{"compound": "amorphous InGaZnO4 of low density (5.53 g/cm³)", "system": "O atom (bonded to 3 In; 3.72 Å from the defect) at interstitial H (charge -1; as a hydroxyl; nearest metals Zn at 2.4 Å, Zn at 2.4 Å, Ga at 2.5 Å, In at 2.9 Å and Ga at 2.9 Å)", "method": "r²SCAN", "remark": "not checked against measurements; a learned potential made the glass; metals trap two of the electrons, and in HSE06 such forms are almost never as stable as charge +1; includes a lasting rearrangement of the glass; without the cell's charged background, about 0.2 eV higher per unit of positive charge; with the core hole its sign may differ", "initial-state O 1s binding-energy shift (relative to its element's mean in the defect-free film) [eV]": -0.38, "initial-state O 1s binding-energy shift (relative to the same atom without the defect) [eV]": 0.03}